{"compound": "K₂TeS₃ (potassium thiotellurite)", "space_group": "P2₁/c, No. 14", "method": "r2SCAN+rVV10", "calculated Eg^dir (with SOC) [eV]": 2.57}
{"compound": "CsHI₆", "space_group": "P1̄, No. 2", "method": "r2SCAN+rVV10", "calculated Eg^dir (with SOC) [eV]": 1.63}
{"compound": "CdZnTeSe", "space_group": "P3m1", "method": "r2SCAN+rVV10", "calculated Eg^dir (with SOC) [eV]": 0.07}
{"compound": "Li₂SrSbH", "space_group": "Cmcm, No. 63", "method": "r²SCAN", "calculated Eg^dir (with SOC) [eV]": 1.41}
{"compound": "HfO2", "space_group": "C2/m", "method": "r²SCAN", "calculated Eg^dir (with SOC) [eV]": 5.47, "measured": "HfO2 (phase not stated): smallest direct gap 5.9 eV"}
{"compound": "RaSe₂", "space_group": "C2/c, No. 15", "method": "r2SCAN+rVV10", "calculated Eg^dir (with SOC) [eV]": 1.12}
{"compound": "CsTl2AsCl6", "space_group": "R-3", "method": "r2SCAN+rVV10", "calculated Eg^dir (with SOC) [eV]": 3.62}
{"compound": "C₁₁H₂₀AuClN₂", "space_group": "C2/c, No. 15", "method": "r2SCAN+rVV10", "calculated Eg^dir (with SOC) [eV]": 4.33}
{"compound": "BiSeCl (bismuth selenochloride)", "space_group": "Pnma, No. 62", "method": "r2SCAN+rVV10", "calculated Eg^dir (with SOC) [eV]": 1.49}
{"compound": "Na₃SbO₃", "space_group": "I4̄3m, No. 217", "method": "r²SCAN", "calculated Eg^dir (with SOC) [eV]": 3.40}
{"compound": "Sr₂HgO₂I₂", "space_group": "C2/m, No. 12", "method": "r2SCAN+rVV10", "calculated Eg^dir (with SOC) [eV]": 3.42}
{"compound": "Cs₂HgSiF₆", "space_group": "Fm3̄m, No. 225", "method": "r²SCAN", "calculated Eg^dir (with SOC) [eV]": 5.13}
{"compound": "AcAs2O6Cl", "space_group": "C2/c", "method": "r²SCAN", "calculated Eg^dir (with SOC) [eV]": 3.82}
{"compound": "Ca₄Te₃Se", "space_group": "Cmmm, No. 65", "method": "r2SCAN+rVV10", "calculated Eg^dir (with SOC) [eV]": 1.62}
{"compound": "YBiSiO₅", "space_group": "Pbca, No. 61", "method": "r²SCAN", "calculated Eg^dir (with SOC) [eV]": 4.09}
{"compound": "Na₃YBi₂S₆", "space_group": "C2/m, No. 12", "method": "r²SCAN", "calculated Eg^dir (with SOC) [eV]": 1.99}